DFT results

Formula; Symmetry; Functional; Result
Pb2 Pu1 Rb3 S6; C2/m, no. 12; r2SCAN+rVV10; Pu-site μ_spin magnitude (incl. SOC) 3.36 μ_B
Na2 Np2 O7 Sr1; I4/mmm, no. 139; r²SCAN; Np-site μ_spin magnitude (incl. SOC) 1.63 μ_B
Mn1 Sn4 Te5; I4, no. 79; r2SCAN+rVV10; Mn-site μ_spin magnitude (incl. SOC) 4.48 μ_B
Fe4 Ni1 W1; F-43m, no. 216; r²SCAN; "W-site μ_spin magnitude (incl. SOC) 0.90 μ_B; Fe-site μ_spin magnitude (incl. SOC) 2.22 μ_B; Ni-site μ_spin magnitude (incl. SOC) 0.42 μ_B; total spin magnetic moment with spin-orbit coupling 7.82 μB per formula unit"
Fe1 O6 Sr2 Ta1; Fm-3m, no. 225; r2SCAN+U; Fe-site μ_spin magnitude (incl. SOC) 4.02 μ_B
Ni5 Pt1; Cm, no. 8; r²SCAN; "Ni-site μ_spin magnitude (incl. SOC) 0.85 μ_B; Pt-site μ_spin magnitude (incl. SOC) 0.34 μ_B; total spin magnetic moment with spin-orbit coupling 4.22 μB per formula unit"
Ba2 Ga1 Ir1 O6; Fm-3m, no. 225; r²SCAN; "Ir-site μ_spin magnitude (incl. SOC) 0.65 μ_B; total spin magnetic moment with spin-orbit coupling 1.64 μB per formula unit"
Mn4 Sb12 Sr1; Im-3, no. 204; r²SCAN; Mn-site μ_spin magnitude (incl. SOC) 3.68 μ_B
K3 Np1 S6 Sr2; C2/m, no. 12; r2SCAN+rVV10; Np-site μ_spin magnitude (incl. SOC) 2.19 μ_B
Fe3 Pt1; Cmcm, no. 63; r²SCAN; "Fe-site μ_spin magnitude (incl. SOC) 3.04 μ_B; Pt-site μ_spin magnitude (incl. SOC) 0.53 μ_B; total spin magnetic moment with spin-orbit coupling 9.29 μB per formula unit"
Ag2 S6 Ta1 V2; P-1, no. 2; r²SCAN; V-site μ_spin magnitude (incl. SOC) 1.82 μ_B
U2RhIn8; P4/mmm; r²SCAN; U-site μ_spin magnitude (incl. SOC) 2.46 μ_B
Fr1 Np1 Se2; P6₃/mmc, no. 194; r2SCAN+rVV10; Np-site μ_spin magnitude (incl. SOC) 3.62 μ_B
Cr1 Ir6 Ni5; C2/m, no. 12; r²SCAN; "Cr-site μ_spin magnitude (incl. SOC) 1.95 μ_B; Ir-site μ_spin magnitude (incl. SOC) 0.18 μ_B; total spin magnetic moment with spin-orbit coupling 0.23 μB per formula unit"
Ca3 Mg1 N6 Np2; C2/m, no. 12; r²SCAN; "Np-site μ_spin magnitude (incl. SOC) 1.61 μ_B; total spin magnetic moment with spin-orbit coupling 3.73 μB per formula unit"
MgPa2S5; Pbam; r²SCAN; Pa-site μ_spin magnitude (incl. SOC) 0.56 μ_B
F8 Li1 Np2; C2/m, no. 12; r²SCAN; "Np-site μ_spin magnitude (incl. SOC) 2.91 μ_B; total spin magnetic moment with spin-orbit coupling 6.74 μB per formula unit"
Am2 Mn1 O2 Se2; P-4m2, no. 115; r²SCAN; "Mn-site μ_spin magnitude (incl. SOC) 4.17 μ_B; Am-site μ_spin magnitude (incl. SOC) 5.20 μ_B"
Cr1 Np2 S6; P2₁/c, no. 14; r²SCAN; "Cr-site μ_spin magnitude (incl. SOC) 2.45 μ_B; Np-site μ_spin magnitude (incl. SOC) 2.71 μ_B; S-site μ_spin magnitude (incl. SOC) 0.13 μ_B; total spin magnetic moment with spin-orbit coupling 7.78 μB per formula unit"
Ba2 Cr2 F11 Tl1; I4/mmm, no. 139; r2SCAN+U; Cr-site μ_spin magnitude (incl. SOC) 2.38 μ_B
Cl8 In1 Np1 Pb2; P2/m, no. 10; r2SCAN+U; "Np-site μ_spin magnitude (incl. SOC) 3.57 μ_B; total spin magnetic moment with spin-orbit coupling 3.88 μB per formula unit"
Rb2PuO2Cl4; C2/m; r2SCAN+U; "Pu-site μ_spin magnitude (incl. SOC) 1.51 μ_B; total spin magnetic moment with spin-orbit coupling 1.88 μB per formula unit"
Np1 S4 Zr1; C2/m, no. 12; r2SCAN+rVV10; Np-site μ_spin magnitude (incl. SOC) 2.74 μ_B
Ni1 Pd4 Sb3 Sr2; P-4m2, no. 115; r²SCAN; Ni-site μ_spin magnitude (incl. SOC) 0.92 μ_B